{"formula": "ZnMg11Ba", "sg": "P-1", "case": "neutral Zn-on-Mg antisite defect (Zn(Mg)) (next to 8 Mg and 2 Zn), 26-atom host supercell", "xc": "DFT-HSE06", "electronic DOS in a window of about ±0.4 eV centered on the Fermi energy [states/eV per atom]": 0.389}
{"formula": "Al2Ru3Ti(010) surface", "sg": "Cmmm", "case": "12.7-Å-thick slab", "xc": "DFT-PBEsol", "surface formation energy [J m⁻²]": 2.45}
{"formula": "Y6PtZn5", "sg": "Cmmm", "xc": "DFT-r2SCAN", "electronic DOS in a window of about ±0.4 eV centered on the Fermi energy [states/eV per atom]": 0.629}
{"formula": "Fe2VNb", "sg": "P4/mmm", "xc": "DFT-PBEsol", "elastic tensor component C12 [GPa]": 131.8, "elastic tensor component C13 [GPa]": 179.1, "elastic tensor component C33 [GPa]": 387.4, "elastic tensor component C44 [GPa]": 85.88, "max. atomic spin moment ms [μ_B]": 0.204, "Poisson's ratio (Voigt–Reuss–Hill average)": 0.339}
{"formula": "Pd2CoTi3", "sg": "P4/mmm", "case": "neutral Ti-on-Pd antisite defect (Ti(Pd)), 24-atom supercell, referenced to the pure elements", "xc": "DFT-PBEsol", "E_f [eV]": 1.39}
{"formula": "AlCu5Ti6", "sg": "P4mm", "case": "neutral Al-on-Ti antisite defect (Al(Ti)) (site 5 of 6), 48-atom host supercell", "xc": "r2SCAN+rVV10", "electronic DOS in a window of about ±0.4 eV centered on the Fermi energy [states/eV per atom]": 0.521}
{"formula": "CrMoTa4(110) surface", "sg": "P4/mmm", "case": "6.7-Å-thick slab", "xc": "DFT-r2SCAN", "nearest-neighbor distance averaged over all atoms [angstrom]": 2.661, "vertical distance between the film's topmost and bottommost nuclei [angstrom]": 4.497, "minimum distance between any two atoms [angstrom]": 2.587}
{"formula": "Ag5AuTe8", "sg": "I-4", "case": "neutral Au-on-Ag antisite defect (Au(Ag)) (next to 4 Te), 28-atom supercell, referenced to the pure elements", "xc": "DFT-HSE06", "remark": "doubtful: it includes the strain energy of another functional's geometry", "E_f [eV]": 0.36}
{"formula": "TiHf3Te8", "sg": "R-3m", "case": "2D sheet, number of layers: 1", "xc": "r2SCAN+D3(BJ)", "cleavage energy Ecl [J m⁻²]": 0.33}
{"formula": "Sr6SeTe5(010) surface", "sg": "C2/m", "case": "20.8-Å-thick slab", "xc": "DFT-HSE06", "ionization potential (IP) [eV]": 4.69}
{"formula": "MnTl2Cl6", "sg": "Fm-3m", "xc": "DFT-PBEsol", "cell volume per atom [Å3/atom]": 24.3}
{"formula": "RhAgRb2Cl6(110) surface", "sg": "Fm-3m", "case": "10.5-Å-thick slab", "xc": "PET-OMat-S (machine-learned potential)", "surface formation energy [J m⁻²]": 0.20}